Simulation summary

Formula; Symmetry; Functional; N(E) within ~0.2 eV of E_F [states/eV per atom]; Hill shear modulus [GPa]; Young's modulus (Voigt–Reuss–Hill average) [GPa]; ν_VRH; Aggregate compressional wave velocity V_P [km s⁻¹]; Transverse sound velocity v_t of the polycrystalline aggregate [km s⁻¹]
La2GaSi; Pmc21; GGA-PBEsol; 0.959; 31.79; 81.76; 0.286; 4.179; 2.288